Simulation summary

PBE0-D3(BJ) predicts that the gas-phase reaction Ti(OMe)3(OiPr) → Ti(OMe)3 + OiPr has a d(Ti-O) to the leaving ligand in the reactant of 1.792 Å, a cumulative Wiberg-Mayer bond order of the leaving ligand to the remaining fragment of 0.97, a relaxed force constant of the dissociating bond of 350 N/m, an atoms-in-molecules (AIM) charge on the leaving ligand in the reactant of -0.57 e and a vertical electronic dissociation energy (unrelaxed fragments) of 454 kJ mol⁻¹.
PBE0-D3(BJ) predicts that the gas-phase reaction TiCl3(OEt) → TiCl3 + OEt has a d(Ti-O) to the leaving ligand in the reactant of 1.716 Å, a cumulative Wiberg-Mayer bond order of the leaving ligand to the remaining fragment of 1.23, a relaxed force constant of the dissociating bond of 510 N/m, an atoms-in-molecules (AIM) charge on the leaving ligand in the reactant of -0.43 e and a vertical electronic dissociation energy (unrelaxed fragments) of 424 kJ mol⁻¹.
PBE0-D3(BJ) predicts that the gas-phase reaction TiH(OMe)3 → TiH(OMe)2 + OMe has a d(Ti-O) to the leaving ligand in the reactant of 1.771 Å, a cumulative Wiberg-Mayer bond order of the leaving ligand to the remaining fragment of 1.03, a relaxed force constant of the dissociating bond of 388 N/m, an atoms-in-molecules (AIM) charge on the leaving ligand in the reactant of -0.57 e and a vertical electronic dissociation energy (unrelaxed fragments) of 461 kJ mol⁻¹.
PBE0-D3(BJ) gives the gas-phase reaction Ti(OtBu)4 → Ti(OtBu)3 + OtBu a d(Ti-O) to the leaving ligand in the reactant of 1.801 Å, a cumulative Wiberg-Mayer bond order of the leaving ligand to the remaining fragment of 0.95, a relaxed force constant of the dissociating bond of 336 N/m, an atoms-in-molecules (AIM) charge on the leaving ligand in the reactant of -0.59 e and a vertical electronic dissociation energy (unrelaxed fragments) of 442 kJ mol⁻¹.
PBE0-D3(BJ) predicts that the gas-phase reaction TiF2(OH)2 → TiF2(OH) + OH has a d(Ti-O) to the leaving ligand in the reactant of 1.781 Å, a cumulative Wiberg-Mayer bond order of the leaving ligand to the remaining fragment of 1.04, a relaxed force constant of the dissociating bond of 387 N/m, an atoms-in-molecules (AIM) charge on the leaving ligand in the reactant of -0.56 e and a vertical electronic dissociation energy (unrelaxed fragments) of 474 kJ mol⁻¹.
PBE0-D3(BJ) predicts that the gas-phase reaction Ti(OMe)4(thf) → Ti(OMe)4 + THF (thf: tetrahydrofuran) has a d(Ti-O) to the leaving ligand in the reactant of 2.356 Å, a cumulative Wiberg-Mayer bond order of the leaving ligand to the remaining fragment of 0.17, a relaxed force constant of the dissociating bond of 32 N/m, an atoms-in-molecules (AIM) charge on the leaving ligand in the reactant of 0.03 e and a vertical electronic dissociation energy (unrelaxed fragments) of 73 kJ mol⁻¹.